Simulation summary

r2SCAN predicts that the (010) facet of Ta5Co (Cmmm) (13.3 Å film) has a work function of 4.67 eV. HSE06 gives a neutral Si vacancy in Ni4GeSi (P4mm) (24-atom cell, from the pure elements) (remark: doubtful: it includes the strain energy of another functional's geometry) an E_f of 3.43 eV. PBEsol gives the (010) facet of KBr2 (C2/m) (4.9 Å film) a specific surface energy of 0.09 J m⁻². r2SCAN predicts that the (10-10) surface of Ta2C (P-31m) (10.9 Å film) has a specific surface energy of 3.50 J m⁻². PBEsol predicts that MoCuRu3Ni3 (Pmm2) has a ΔHf of 0.09 eV atom⁻¹. HSE06 gives ZnAlAsS (R3m) an a-axis lattice constant of 3.945 angstrom, a lattice constant c of 19.14 angstrom, a theoretical density of 3.849 g cm⁻³, an average nearest-neighbor distance of 2.363 angstrom and a shortest nearest-neighbor distance of 2.306 angstrom. HSE06 gives the As_Zn^{×} defect in LaZnHfAs3 (P21/m) (24-atom cell, from the pure elements) (remark: doubtful: it includes the strain energy of another functional's geometry) an E_f of 2.27 eV. r2SCAN gives a slab model of the (110) surface of Cs2TlVF6 (about 13 Å thick, with Br for the outermost F) a valence band maximum below the vacuum level of 5.15 eV.